Calculated properties

When Bi2InTe2Se2Cl (space group Cm) is calculated with HSE06 (remark: doubtful: it includes the strain energy of another functional's geometry), the alloy formation enthalpy from the C2/m parent compounds Bi2InSe4Cl and Bi2InTe4Cl is 21.99 meV atom⁻¹.